crystal	symmetry	case	theory	remark	result	measured
wurtzite GeSi	P6_3mc	-	RS-DDH	-	computed band gap 0.87 eV	Si0.5Ge0.5 (alloy, amorphous): optical gap 1.43 eV (film, hydrogenated a-Si,Ge:H, about 50 at.% Ge, magnetron sputtered, Tauc plot)
tetragonal indium gallium telluride InGaTe2	I4/mcm	-1.5% [100] uniaxial strain, lateral dimensions fixed	DFT (PBEsol)	-	lowest optical phonon at the zone centre (negative if imaginary) -45.57 cm⁻¹	-
MoPt2-type Ni2V	-	biaxial ε_∥ = -1.6%, (010) plane	PBEsol+DMFT	-	largest lasting moment of a d shell in the paramagnet 0.205 μB; largest instantaneous moment of a d shell 1.891 μB; mass enhancement of the quasiparticles 1.388	-
Mg4CdTe5	I-4m2	-	DFT-LDA	-	mean electron mass 0.15 m_e	-
tetragonal Mn4Ru2AlGa5 intermetallic	I4mm	-	DFT (PBEsol)	not the ground state; doubtful: it relaxed to a cell whose proportions differ from the given one's by over 8%	volume 12.8 Å³/atom	-
monoclinic Be2P3SbSi2	C2	-	HSE06 hybrid DFT	-	computed smallest direct gap 1.454 eV; hole mass (harmonic mean over directions) 0.302 m_e	-
Au2ZnGe	Fm-3m	-	DFT (PBEsol)	-	lowest optical phonon at the zone centre (negative if imaginary) 66.85 cm⁻¹	-
triclinic Ag4SSe7Si2Zn2	P1	-	DFT (PBEsol)	-	density 5.418 g/cm³; mean distance to the nearest neighbour 2.346 Å; lattice constant a 6.623 Å; lattice constant b 6.848 Å; lattice constant c 8.131 Å; mean distance from S to its 4 nearest neighbours 2.365 Å	-
trigonal Al4As3In2P3	P3m1	-	r2SCAN meta-GGA	-	hole mass (harmonic mean over directions) 0.326 m_e	-
orthorhombic indium vanadium oxide InVO4	Pnc2	-	r2SCAN+D3(BJ)-ATM	-	energy relative to the Cmcm structure 49.41 meV/atom	-
trigonal cesium silver rhodium chloride Cs2AgRhCl6	P-3m1	biaxial ε_∥ = -1%, (10-10) plane	r2SCAN meta-GGA	-	lowest optical phonon at the zone centre (negative if imaginary) 39.99 cm⁻¹; mean electronic relative permittivity 3.199; long-wavelength refractive index (mean over directions) 1.789	-
monoclinic BrCsF2Sn	Cm	[010] axis strained uniaxially by -0.75%	DFT (PBEsol)	-	computed band gap 2.91 eV	-
tetragonal LaRhNiGa2 intermetallic	I-4m2	using the SrRhNiGa2 cell parameters	DFT (PBEsol)	-	density of states within about 0.2 eV of the Fermi level 0.632 states/eV per atom; Drude plasma energy (mean over directions) 4.402 eV; Drude plasma energy (in the basal plane) 3.439 eV; Drude plasma energy (along c) 5.871 eV; resistivity times mean free path, ρλ (mean over directions) 12.60 10⁻¹⁶ Ω m²; resistivity times mean free path, ρλ (in the basal plane) 18.38 10⁻¹⁶ Ω m²	-
tetragonal MnFePd intermetallic	I4mm	-	r2SCAN meta-GGA	not the ground state	density of states within about 0.2 eV of the Fermi level 0.293 states/eV per atom; mean Fermi velocity 6.586 10⁵ m/s; spin polarisation near the Fermi level -15.67 %; largest spin moment on one atom 3.801 μB	-
orthorhombic WPt intermetallic	Pmma	-	DFT (PBEsol)	-	bulk modulus 328 GPa	-
orthorhombic BrCl	Cmcm	biaxial ε_∥ = +1%, (100) plane	HSE06+D3	-	lattice constant a 6.923 Å; lattice constant b 4.973 Å; lattice constant c 7.719 Å; density 2.883 g/cm³; mean distance to the nearest neighbour 2.374 Å; shortest distance from Cl to its first shell of neighbours 2.374 Å	-